{"formula": "AsSTh", "sg": "P4/nmm", "xc": "r²SCAN", "resistivity times mean free path along worst axis [×10⁻¹⁶ Ω m²]": 93.1}
{"formula": "CaZn", "sg": "Pnma", "xc": "r²SCAN", "unscreened plasma energy of free electrons [eV]": 4.55, "least unscreened plasma energy over polarisations [eV]": 3.40, "lowest plasmon [eV]": 10.50, "plasmonic quality −ε1/ε2 at 633 nm": 1.4, "sunlight absorbed by an opaque piece [%]": 26, "daylight through a 10 nm film [%]": 47}
{"formula": "Au₂CuZr", "sg": "Pmmn", "xc": "r²SCAN", "volume [Å³/atom]": 17.1}
{"formula": "KO₃", "sg": "I4/mcm", "xc": "HSE06", "calculated least direct gap [eV]": 3.38}
{"formula": "B2 AuTm", "xc": "r²SCAN", "interband ε2 (3 eV)": 6.8, "interband ε2 (5 eV)": 6.2}
{"formula": "kagome metal KSb₅V₃", "xc": "r2SCAN+rVV10", "bulk modulus [GPa]": 38}
{"formula": "Cr2C", "sg": "R-3m", "xc": "r²SCAN", "nearest neighbours (Cr–C) [Å]": 2.01}
{"formula": "AgCuLi₂S₂", "sg": "Ibam", "xc": "r²SCAN", "volume [Å³/atom]": 16.9}